First-principles data

Compound & Functional & Interface energy [J m-2] \\
\hline
interface between MgIn and InGaAs2 (001) & r²SCAN & 0.25 \\
interface between Hf3Rh5 and ZnO (000-1) & r²SCAN & -1.40 \\
Ti2Cu3 on AlSb(001) & r²SCAN & 0.43 \\
interface between La3In and diamond (110) & r²SCAN & 3.34 \\
ZrSi on Si(001), with segregated Hf & r²SCAN & 1.23 \\
interface between Er3Si5 and CdS (0001) & r²SCAN & -1.50 \\
interface between VNi2Ga and InP (100) & r²SCAN & 0.07 \\
interface between V3Ge and 3C-SiC (100) & r²SCAN & 2.11 \\
interface between Sr5Si3 and Si (100), with segregated As & r²SCAN & -0.17 \\
TiH2 on SiGe(001) & r²SCAN & 1.11 \\